First-principles data

We ran r²SCAN+rVV10 on rhombohedral Na2Y2PoSe3 (space group R3m) and found that its crystallographic density Dx is 5.12 g/cm3, its decomposition energy ΔEd (compound minus competing phases) is 25 meV atom⁻¹ and its cohesive energy is 4.48 eV atom⁻¹.
In the lab, AuIn2 (Fm-3m) shows a formation enthalpy of -18 kcal/mol (298.15 K). When rhombohedral AuIn2 (space group R-3m) is calculated with r²SCAN, the formation energy is -0.2 eV atom⁻¹.
We ran PBEsol+DMFT at 600 K, paramagnetic on BaMnTe2 (space group P4/nmm) (double counting: following, kelvin: 600) and found that its paramagnetic DFT+DMFT gap is 0.0 eV.
We ran r²SCAN+rVV10 on orthorhombic CdSeO4 (space group Cmcm) and found that its cell volume per atom is 14 Å³ per atom.
We ran GGA-PBE on orthorhombic LiB6 (space group Cmmm) and found that its cell volume per atom is 7 Å³ per atom.
We ran r²SCAN+rVV10 on rhombohedral Os3IrAlSi3 (space group R3) (no spin) and found that its bulk modulus K is 234 GPa.
We ran HSEsol on orthorhombic K5NaS3 (space group Amm2) and found that its calculated min. direct gap is 3.17 eV, its crystallographic density Dx is 2.10 g/cm3 and its decomposition energy ΔEd (compound minus competing phases) is 27 meV atom⁻¹.
When rhombohedral RbRuCl6 (space group R-3) is calculated with r²SCAN+rVV10, the crystallographic density Dx is 3.25 g/cm3, the decomposition energy ΔEd (compound minus competing phases) is 11 meV atom⁻¹ and the cohesive energy is 3.09 eV atom⁻¹.
We ran GGA-PBE on tetragonal Zr2Ni2InSb (space group I-42d) and found that its cell volume per atom is 19 Å³ per atom.
We ran HSE on BaBe3O4 (space group P-62c) and found that its calculated min. direct gap is 5.96 eV.
When tetragonal Li2PbTiO4 (space group I-42m) is calculated with r²SCAN, the crystallographic density Dx is 5.59 g/cm3, the decomposition energy ΔEd (compound minus competing phases) is 96 meV atom⁻¹ and the cohesive energy is 5.12 eV atom⁻¹.
When tetragonal CdZn2V6O12 (space group I-4) is calculated with r²SCAN+U, the maximum on-site magnetic moment is 1.50 μ_B, the magnetisation μ0M is 0.00 T and the energy gain of the FM state over the most stable alternative spin configuration is -17 meV per magnetic atom.
When tetragonal ordered Hf0.5Ti0.5RhSb (space group I-42d) is calculated with HSE, the calculated VBM–CBM gap is 1.5 eV.
When monoclinic Ba4Zn2Fe2O9 (space group C2) (transition: Néel) is calculated with r²SCAN fit to orders, Monte Carlo, the T_N (fit to magnetic configurations) is 235 K.
We ran r²SCAN+rVV10 on tetragonal BaLa2MnSe5 (space group I4/mcm) and found that its maximum on-site magnetic moment is 4.09 μ_B, its magnetisation μ0M is 0.00 T and its energy gain of the FM state over the most stable alternative spin configuration is -24 meV per magnetic atom.
When trigonal Gd2PBr2 (space group P3m1) is calculated with r²SCAN+rVV10, the cell volume per atom is 28 Å³ per atom.